| compound | symmetry | theory | onset of direct absorption at 10 per μm [eV] | direct absorption at 589 nm [per μm] | efficiency of an ideal solar cell 0.5 μm thick by direct absorption [%] |
|---|---|---|---|---|---|
| zinc-blende BeS | F-43m | r²SCAN shifted to the HSE06 gap | 6.81 | 0.00 | 0.0 |